Computed values

Measurements on AlAs (zincblende, F-43m) find a formation enthalpy of -116.3 kJ/mol, or -0.6027 eV/atom (300 K). DFT-r2SCAN predicts that rock-salt AlAs (space group Fm-3m) has a ΔHf of -0.27 eV atom⁻¹.
SevenNet-l3i5 (machine-learned potential) predicts that Pb3CdTeS3 (space group Pmmm) has a ΔHf of -0.43 eV atom⁻¹.
PET-OMAD-S (machine-learned potential) predicts that RuPdInGa (space group Pmmm) has a ΔHf of -0.34 eV atom⁻¹.
rVV10 predicts that ZnSnSeTe (space group #31) has a ΔHf of -0.34 eV atom⁻¹.